[PBEsol] YAlGeO5 in Pbam, +2.25% shear strain between [100] and [001]: mean electron effective mass = 0.45 electron masses
[GAM] MgLa₂SiS₆ in R3̄: mean electron effective mass = 1.57 electron masses